According to PBE, GeO3Sn (space group Cm, monoclinic) has a heat of formation of -1.35 eV per atom. At the optB88-vdW level, CdTe5 (space group Pmna) (remark: doubtful: it includes the strain energy of another functional's geometry) shows a heat of formation of 0.14 eV per atom. At the SCAN level, GeSSeSn (space group R3m, rhombohedral) shows a heat of formation of -0.28 eV per atom. At the r2SCAN level, TiNbO4 (space group I41/a) shows a heat of formation of -2.98 eV per atom.